* As on In's site near the interface of HfO2 on In-terminated InAs(001), 3.5 Å into the InAs from interface 2, the lower cation-terminated (001) face of InAs against HfO2, at a site bonded to 4 As: HSE06 (remark: one site in one model; one charge is only metastable; this method missed its lab check; includes rebonding) vertical trap level above E_V of InAs, charge state +1 → 0 0.70 eV, reorganisation energy released in charge state 0 after vertical charge transition from +1 0.25 eV, vertical trap level above E_V of InAs, charge state 0 → +1 0.08 eV, reorganisation energy released in charge state +1 after vertical charge transition from 0 0.38 eV, offset ΔQ of the potential energy minima in the configuration coordinate diagram, +1/0 15.2 amu^½ Å